With r²SCAN+rVV10 with HSE06 band edges, we obtain for the NiS (02-21)/AgTaF6 (110) contact (remark: this method failed a lab check: a barrier's change between two metals on one substrate) an n-type barrier height of 2.99 eV and a p-type barrier height of 2.21 eV.
With r²SCAN+rVV10 with HSE06 band edges, we obtain for Pd(111) on NaTaO3(120) (orthorhombic perovskite structure) an n-type barrier height of 1.04 eV.
With r²SCAN with hybrid band edges, we obtain for amorphous LuPrO3 on monolayer WS2 (remark: a learned potential made the glass; this method failed its lab check; 4f levels left out) a conduction-band edge of LuPrO3 above that of WS2 of 3.296 eV and a valence-band edge of WS2 above that of LuPrO3 of -0.086 eV.
With r²SCAN+rVV10 with HSE06 band edges, we obtain for the TaC (100)/rhombohedral MoS2 (0001) contact (remark: this method failed a lab check: a barrier's change between two metals on one substrate) an n-type barrier height of 0.33 eV and a p-type barrier height of 1.08 eV.
With r²SCAN with hybrid band edges, we obtain for amorphous Ga0.6Ba0.4O1.3 on GaN (remark: a learned potential made the glass; this method failed a lab check: barrier for electrons) a conduction-band edge of Ga0.6Ba0.4O1.3 above that of GaN of 1.448 eV.
With r²SCAN with HSE06 band edges, we obtain for a VRh/GaAs (110) Schottky junction (remark: this method failed its lab check) an n-type barrier height of 0.60 eV and a p-type barrier height of 0.63 eV.
With r²SCAN+rVV10 with HSE06 band edges, we obtain for R-3m Sb(0001) on Fd-3m La2Zr2O7(110) (remark: this method failed a lab check: a barrier's change between two metals on one substrate) an n-type barrier height of 3.10 eV and a p-type barrier height of 2.44 eV.
With r²SCAN+rVV10 with HSE06 band edges, we obtain for the δ-NbN (100)/Sb2S3 (100) contact (remark: this method failed a lab check: a barrier's change between two metals on one substrate) an n-type barrier height of 0.15 eV and a p-type barrier height of 1.64 eV.
Calculations on amorphous Ga0.8Nb0.2O1.7 on monolayer MoS2 with r²SCAN with hybrid band edges (remark: a learned potential made the glass; this method failed its lab check) yield a conduction-band edge of Ga0.8Nb0.2O1.7 above that of MoS2 of 0.733 eV and a valence-band edge of MoS2 above that of Ga0.8Nb0.2O1.7 of 2.585 eV.
With r2SCAN meta-GGA, we obtain for Ge-doped type-B NiSi2/Si(111) interface (Ge on Si site) (impurity sheet density 1.95×10¹⁴ cm⁻²) (remark: an idealized interface; this method failed its lab check) an electron SBH of 0.68 eV and a Schottky barrier height to p-type material, φBp of 0.10 eV.
Calculations on the TiSi2 (010) [Cmcm]/NdS2 (100) contact with r²SCAN+rVV10 with HSE06 band edges (remark: this method failed a lab check: a barrier's change between two metals on one substrate; 4f levels left out) yield an n-type barrier height of -0.34 eV and a p-type barrier height of 1.36 eV.
With r²SCAN with HSE06 band edges, we obtain for a V3Ge/Si (111) Schottky junction an n-type barrier height of 0.45 eV and a p-type barrier height of 0.67 eV.